Q: What does r2SCAN+D3(BJ) give for AgAuAl2O4 [P-6m2] (+3% uniaxial strain along [0001], other dimensions held)?
A: The strain-induced change in total energy is 14.23 meV/atom and the σ (uniaxial, tension positive) is 13.98 GPa.

Task: estimate the MACE-MPA-0 (machine-learned potential) result for La2Rh4NiPdB2 [I4/mmm] (+3% uniaxial strain along [001], other dimensions held).
Answer: strain-induced change in total energy 8.918 meV/atom and σ (uniaxial, tension positive) 5.878 GPa